* nickel disilicide (NiSi<sub>2</sub>) (space group Fm-3m, #225), vacancy-mediated Rh diffusion, substitutional on the Si site, paired with V_Si: r2SCAN rhodium Bader net charge in the minimum-energy state -0.63 e, magnetic moment of the rhodium atom in the minimum-energy configuration 0 Bohr magnetons, ground-state relaxation volume -11.7 Å^3, shortest Rh-Si distance in the lowest-energy state 2.52 Å, shortest Rh-Ni distance in the lowest-energy state 2.57 Å
* bare Rh(111), surface Rh atom (bonded to 9 Rh, and to Ti and Br of the adsorbate; level with the adsorbate-free surface's top heavy atom; one of 4 alike) beside intact adsorbed TiBr4, coverage 1.01 per nm²: r2SCAN on r2SCAN+rVV10 geometries (remark: partly dissociated, with a bond stretched by over 18%) ground-state q<sub>Bader</sub>(Rh) -0.20 e, Rh Bader charge (core-hole state, incl. hole charge) -0.27 e, initial-state Rh 3d5/2 CLS range over like atoms (max − min) 0.15 eV